First-principles data

Compound & Space group & System & Theory & Remark & Result \\
\hline
rhombohedral Ti2NiAl3 & R-3m, rhombohedral & lattice fixed to that of Ti2PdAl3 & PET-OMat-S (machine-learned potential) & without LO-TO splitting & highest zone-center phonon frequency 485 cm⁻¹ \\
trigonal MgBeZn2Se4 & P3m1, trigonal & - & SevenNet-0 (machine-learned potential) & - & lowest optical phonon at the zone centre (negative if imaginary) 45.18 cm⁻¹ \\
Pd8Te & I4/mmm & -1% uniaxial strain along [001] & PET-OMat-S (machine-learned potential) & - & lowest optical phonon at the zone centre (negative if imaginary) 64.29 cm⁻¹ \\
triclinic BeCu2SnSeS3 & P1, triclinic & at 5 GPa & r2SCAN meta-GGA & - & lowest optical phonon at the zone centre (negative if imaginary) 71.03 cm⁻¹ \\